single Cu adatom on Ni-substituted Ru(0001) (Ni in 1/4 of the top layer) by DFT-PBEsol (remark: the same calculation in r2SCAN+rVV10 missed its lab check on metal adatoms; the added element's arrangement is assumed) -> E_ad, free-atom reference (negative for exothermic adsorption) -3.541 eV
single Mo adatom on Mg-substituted Cu(100) (Mg in 1/4 of the top layer) by DFT-PBEsol (remark: the same calculation in r2SCAN+rVV10 missed its lab check on metal adatoms; the adatom is metastable, as it's lower once it enters or rearranges the surface; the added element's arrangement is assumed) -> E_ad, free-atom reference (negative for exothermic adsorption) -2.980 eV